Q: What does r²SCAN give for Chevrel-phase BiMo6Se8?
A: The centre of gravity of the occupied Se 4p states with respect to the Fermi energy is -3.47 eV.